First-principles data

trigonal MoW₂ (space group P3̄m1), under biaxial strain of +3% in the (0001) plane, other dimensions fixed by GGA-PBE (remark: without LO-TO splitting) -> top zone-centre optical mode 194 cm⁻¹
orthorhombic BiIn₃Se₂Te₄ (space group Imm2) by PET-OMAD-S (machine-learned potential) (remark: without LO-TO splitting) -> top zone-centre optical mode 136 cm⁻¹
rhombohedral AgAl (space group R3̄m), keeping the AlCu lattice by GGA-PBE (remark: without LO-TO splitting) -> top zone-centre optical mode 379 cm⁻¹
Ga2PAs (space group R3m), on the lattice of In2PAs by GFN1-xTB (tight binding) (remark: without LO-TO splitting) -> top zone-centre optical mode 235 cm⁻¹